Computed values

Crystal; Space group; Method; Remark; Energy of mixing from Sb3GaSe4Te2 and Sb3GaS4Te2 in the Cm structure [meV/atom]
Sb3GaSe2S2Te2; Cm; rev-vdW-DF2; doubtful: the cell and its end members may not have kept one structure; 15.01